Simulation summary

When an inhibitor layer of ethanol (bound by EtOH → C2H5O* + ½ H2) on bare TiN(100) (1.78 nm² cell, 0.6 molecules per nm²) is calculated with r²SCAN+rVV10, the mean oxygen-titanium bond length to the surface is 1.84 angstrom, the average Bader charge on each molecule's largest adsorbed fragment is -0.61 e and the change in surface dipole moment per simulation cell from the uninhibited surface (positive when its positive end faces outward) is -0.04 e Å.
We ran r²SCAN+rVV10 on the reaction Si-O + HF → Si-F + H-O of one molecule with one Si-O bond in carbon-doped oxide (SiCOH) with two CH3 for every three Si (amorphous Si27C18O45H54 model) (site selected as typical, Si–O distance 1.61 Å, first shell of 4 O for the attacked Si and 2 Si for the leaving O, Si–O–Si = 145°) (remark: barely checked against measurements; the glass is a bond-switching model; probably about 0.2 eV too low, to judge by coupled cluster on molecules; the highest of 2 saddles) and found that its ΔE‡ (relative to the separated gas molecule and glass) is 0.88 eV and its reaction barrier measured from the molecule's most stable state beside the bond is 1.36 eV.
We ran TASK on a Si dangling bond (backed by three Si) near the interface of SiO2 on Si(001) under 1.5% biaxial tension (d_int = 0.9 Å (in Si, from interface #2)) (remark: one site in one model; shallow levels aren't counted) and found that its equilibrium charge state at EF = E_VBM of Si is 0.00 e and its equilibrium defect charge for the Fermi level at EC of Si is -1 e.
We ran rev-vdW-DF2 on GaEt3 adsorbed on bare W(110) (coverage 0.88 per nm², reacted: split into GaC4H10 (on W) and C2H5 (on W), 1 Ga-C bond opened) (remark: the same calculation in r2SCAN+rVV10 missed its lab check; other products may be lower) and found that its E_ads for reactive adsorption from the gas phase (negative if exothermic) is -2.97 eV.
When an isolated Br⁰–Ru⁰ atom pair (lowest state found, φ defined by V(r) = (Z_1Z_2e²/4πε_0r)φ(r)) is calculated with scalar-relativistic r²SCAN (remark: not checked against measurements), the screening function χ at an internuclear separation of 0.7 Å is 0.0231, the screening function χ at an internuclear separation of 0.8 Å is 0.0164, the screening function χ at an internuclear separation of 0.9 Å is 0.0116, the screening function χ at an internuclear separation of 1 Å is 0.00810, the screening function χ at an internuclear separation of 1.1 Å is 0.00555 and the screening function χ at an internuclear separation of 1.2 Å is 0.00379.
When BCl3 adsorbed on Cl-terminated Si(100)-(2×1), one Cl per surface dimer atom (surface cell area 1.18 nm²) is calculated with HSE06-D3(BJ)//r²SCAN+rVV10 (remark: not checked against measurements), the molecular E_ads, negative for exothermic adsorption is -0.30 eV.
When CCHCHO adsorbed on Ir(111) is calculated with rev-vdW-DF2, the nearest surface Ir distance from adsorbate C is 1.97 angstrom, the nearest surface Ir distance from adsorbate O is 2.10 angstrom, the C–C bond length in the adsorbate is 1.44 angstrom, the longest C–H bond in the adsorbed species is 1.10 angstrom and the length of the C–O bond in the adsorbed state is 1.26 angstrom.
When gaseous Cu(hfac)(vtms)⁺ (doublet, cation of: (hexafluoroacetylacetonato)(vinyltrimethylsilane)copper) is calculated with ωB97X-D3(BJ), the min. Cu-O distance (centre to ligand) is 1.864 angstrom, the maximum centre-to-ligand Cu–O distance is 1.882 angstrom, the min. Cu-C distance (centre to ligand) is 2.181 angstrom, the maximum centre-to-ligand Cu–C distance is 2.325 angstrom, the O–Cu–O angle is 95 ° and the smallest O-Cu-vtms angle is 94 degrees.
When the GeHFCl⁺ + F + 2e⁻ channel in electron ionization of gaseous GeHF2Cl is calculated with ωB97M-V//ωB97X-D3(BJ) (remark: not checked against measurements), the thermochemical reaction threshold ΔE(0 K) is 13.83 eV.
When hafnium replacing silicon in beta-Si3N4 (#176) (charge -1, spin 1/2, about Cs symmetry, nucleus: Si with 4 N at 1.67 to 1.77 Å, 2.95 Å from the atom with the most spin) is calculated with DD-PBE0 on HSE06 geometries, the Voronoi spin population of the atom is 0.011 electrons.
When a gallium-on-nitrogen antisite defect in alpha-GaN (charge 0, spin 1, about C3v symmetry, nucleus: Ga with 3 N at 1.96 to 1.97 Å and 1 Ga at 2.22 Å, 2.22 Å from the atom with the most spin) is calculated with HSE (remark: the isotropic part lacks core polarization), the ⁶⁹Ga isotropic hyperfine coupling is -78.2 MHz and the axial hyperfine coupling constant b of ⁶⁹Ga (with A∥ = a + 2b) is -1.38 MHz.
When the model's 5 O atoms bonded to one C and one Si in the amorphous SiO2 in a stack of SiO2 on a 4H-SiC(11-20) substrate is calculated with PBEsol on HSE06 geometries (remark: atoms' shifts narrowly missed their lab check; one small model of the interface), the site-averaged O 1s XPS binding energy shift from the mean peak position inside the amorphous SiO2 (initial-state approximation) is 0.44 eV, the min. initial-state O 1s CLS (vs. a-SiO2 interior average) is 0.36 eV and the maximum initial-state O 1s XPS chemical shift, measured from the mean peak position inside the amorphous SiO2 is 0.59 eV.
We ran r²SCAN (VASP) on substitutional As on the C site at the (3,1) single Shockley stacking fault on the (0001) plane in SiC (#186) (4H polytype, Zhdanov notation read towards the Si face, charge state +1) (remark: not checked against measurements; uncertain by about 0.005 eV from the potential step across the fault) and found that its energy change on moving the guest from a bulk cubic site on its lower-energy side of the polar fault to the site nearest the fault plane (negative if bound) is 0.108 eV and its energy change on moving the guest from a bulk cubic site on its lower-energy side of the polar fault to the lowest-energy site near the fault (negative if bound) is 0.007 eV.
We ran HISS on oxygen vacancy in amorphous indium–zinc oxide (In:Zn atomic ratio 1:3) (model 3 (153 atoms/cell)) (remark: a learned potential made the glass; not checked against measurements) and found that its effective long-range hopping barrier with the deepest site as energy zero, charge +2 is 2.03 eV.
We ran PBE0-D3(BJ)//ωB97X-D3(BJ) on the gas-phase dissociative ionization e⁻ + InH2Et → InH2 + C2H5⁺ + 2 e⁻ (remark: not checked against measurements) and found that its thermochemical reaction threshold ΔE(0 K) is 10.54 eV.
We ran r²SCAN+rVV10 on Sb(NMe2)3 adsorbed on α-cristobalite SiO2(101) with 4.9 single silanols per nm² (coverage 0.61 × 10¹⁴ cm⁻², molecular state) (remark: at best metastable, as a reacted form is lower in r2SCAN+rVV10) and found that its adsorbate net charge from Bader analysis is 0.17 e and its vacuum level shift upon adsorption is -0.84 eV.
When an O atom (bonded to 3 In and 1 Zn at 2.00 to 2.20 Å) in InGaZnO4 quenched into the amorphous state at 270 K ps⁻¹ (quenched structure 3, no defects) is calculated with HSE06 on r²SCAN geometries (remark: such values missed their lab check; a learned potential made the glass), the C_Q(¹⁷O) is 3.54 MHz.
When CCHCCHCO adsorbed on Ni(111) is calculated with optB88-vdW//rev-vdW-DF2 (remark: the same calculation in rev-vdW-DF2 missed its lab check), the formation energy (gas-phase references: CH4, H2O, H2) is 6.39 eV.
We ran transition-state theory with Eckart tunneling on ωB97M-V//ωB97X-D3(BJ) on the gas-phase silylation Nb((CH3)3CN)(N(CH3)2)3 + SiH4 → Nb((CH3)3CN)(N(CH3)2)2(SiH3) + HN(CH3)2 (remark: not checked against measurements) and found that its log10 of the ratio of reaction rate to collision rate at 100 °C in the high-pressure limit is -19.7, its log10 of the ratio of reaction rate to collision rate at 200 °C in the high-pressure limit is -16.2, its log10 of the ratio of reaction rate to collision rate at 300 °C in the high-pressure limit is -13.9 and its log10 of the ratio of reaction rate to collision rate at 400 °C in the high-pressure limit is -12.2.
When the gas-phase dissociative ionization e⁻ + SnH2Et2 → SnHEt2 + H⁺ + 2 e⁻ is calculated with ωB97M-V//ωB97X-D3(BJ) (remark: not checked against measurements), the thermochemical reaction threshold ΔE(0 K) is 16.67 eV.
When dissociative electron ionisation of an isolated AlCl3(NH3) molecule giving neutral AlCl2(NH3), Cl⁺ and 2 outgoing electrons is calculated with PBE0-D3(BJ)//ωB97X-D3(BJ) (remark: not checked against measurements), the thermochemical reaction threshold ΔE(0 K) is 18.19 eV.
We ran r²SCAN+rVV10//rev-vdW-DF2 on the reaction NH* + O* → OH* + N* on Si-terminated tetragonal MoSi2(112) (remark: not checked against measurements; the surface itself rearranges) and found that its energy change of the surface reaction, each species adsorbed on its own is -0.01 eV.
When Ge in place of one Al atom 2.1 Å below the Al/Co-terminated CoAl(110) surface is calculated with rev-vdW-DF2 (remark: this method missed its lab check on pure metals), the E_f(Ge_Al) with respect to solid Ge and Al is 0.57 eV and the impurity segregation energy, E(this site) − E(same site type 4.1 Å deep) is -0.25 eV.
We ran rev-vdW-DF2 on an ordered monolayer of the thiol C8H18S (R-SH → RS* + H*, R = octyl, H* on a surface anion) on clean (-111) surface of monoclinic HfO2 (remark: this kind of calculation missed its lab check; at one density or more, protons moved, so the layer isn't quite the equation's product) and found that its grafting density that minimizes the energy per molecule (candidates 2.29 and 4.58) is 2.29 molecules/nm².
When the Si-N cleavage reaction in silicon nitride wet etching by aqueous H2F3⁻ (model cluster SiF3-NHSiH3) (3 additional explicit water molecules, 1 M etchant, associative mechanism) is calculated with PBE0-D3(BJ)/SMD//B3LYP-D4 (remark: this method missed its lab check; ωB97M-V's Si-N barriers are far below those from measured etch rates), the Gibbs free energy barrier at 25 °C (largest rise from the reactants or any preceding minimum) is 37.0 kJ mol⁻¹ and the log10 of the Eyring rate constant per bond (s⁻¹) at 25 °C and 1 M etchant is 6.3.
When the gas-phase dissociative ionization e⁻ + HfEt(NMe2)3 → Hf(NMe2)3⁺ + C2H5 + 2 e⁻ is calculated with r²SCAN-D4//ωB97X-D3(BJ) (remark: not checked against measurements), the thermochemical reaction threshold ΔE(0 K) is 8.19 eV.
We ran transition-state theory on HSE06-D3(BJ)//r²SCAN+rVV10 on H2 adsorbed on a full inhibitor layer of 1,2,4-triazole (bound by triazole + OH* → C2H2N3* + H2O; 2.7 per nm²) on amorphous Al2O3 with 7.2 OH per nm² (1.11 nm² cell, gas at 10 Pa) (remark: r2SCAN+rVV10 missed its lab check on layers' densities and losses; one patch of a glass that a learned potential made; the slab has a lower form) and found that its log10 of the equilibrium fractional coverage by the intact molecule at 250 °C, ignoring reactions is -9.2.
When heavily gallium-doped germanium (Fd-3m, 3.12% of sites substituted, 1.4×10²¹ cm⁻³) (periodic charge-neutral doping, pristine r2SCAN lattice constants, SOC not included, using the L-valley conduction band edge) is calculated with TASK on r²SCAN geometries (remark: not checked against measurements), the dopant-induced shift of the lowest CBM sublevel is 0.075 eV, the spectral weight of the lowest CBM-derived level is 74 %, the shift with doping of the next-to-lowest level of the split conduction band minimum (CBM) is 0.319 eV and the Bloch spectral weight of the next-to-lowest level of the split CB edge is 23 %.
We ran r²SCAN+rVV10 on the reaction OH(surface) + HF(g) → F(surface) + H2O(g) on hydroxylated rutile SnO2(110), with 4.7 terminal OH and 4.7 bridging OH per nm², after replacing 9.3 OH per nm² by F (1.29 nm² supercell) (remark: not checked against measurements; sensitive to the slab's thickness) and found that its average reaction energy from zero to this coverage is 0.00 eV and its coverage-averaged reaction energy, 7.0 nm⁻² → this coverage is 0.25 eV.
We ran optB88-vdW on rev-vdW-DF2 geometries on an ordered monolayer of the carboxylic acid C19H38O2 (R-COOH → RCOO* + ½ H2, R = octadecyl) on bare Cu(100) (3.94 molecules per nm², 1 per cell) (remark: not checked against measurements) and found that its grafting energy per molecule from the vapour onto the ungrafted surface (favourable when negative) is -3.16 eV.
We ran ωB97M-V without VV10//ωB97X-D3(BJ) on gaseous BMe2(OMe) (name: methoxydimethylborane) and found that its net dipole moment is 1.36 D.
We ran RPBE//rev-vdW-DF2 on the reaction of gaseous Co(CO)4 with 2/3 Si3H8(g) to give solid CoSi2, 4 CO(g) and 8/3 H2(g) (remark: this method missed its lab check, putting depositions too far uphill) and found that its reaction energy without zero-point or thermal corrections is 0.81 eV, its ΔG_rxn (200 °C, each gas at 1 bar) is -2.22 eV, its ΔG_rxn (300 °C, each gas at 1 bar) is -2.78 eV and its ΔG_rxn (400 °C, each gas at 1 bar) is -3.35 eV.